Computed values

Calculations on the (42-61) twin grain boundary in WC-structure TaN with r²SCAN (remark: not checked against measurements) yield an excess energy of the grain boundary per unit area of 2.992 J/m2 and a V_exc/A of 0.43 Å. Calculations on (30-31)[1-210] STGB in hcp Ti with RPBE (remark: the same calculation in r2SCAN missed its lab check; may depend on the cell's size) yield an excess energy of the grain boundary per unit area of 0.589 J/m2.